With r²SCAN, we obtain for an In atom (bonded to 5 O; 3.99 Å from the defect) at an O vacancy (charge +2; the missing O was bonded to 2 In and 2 Zn; nearest metals Zn at 2.3 Å, In at 2.5 Å, Zn at 3.1 Å, Ga at 3.3 Å and In at 3.3 Å) in low-density non-crystalline InGaZnO₄ (mass density 5.24 g/cm³) (remark: such values missed their lab check, which had only other elements; a learned potential made the glass) a QCC C_Q for In-115 of 199 MHz and an EFG tensor asymmetry of 0.49.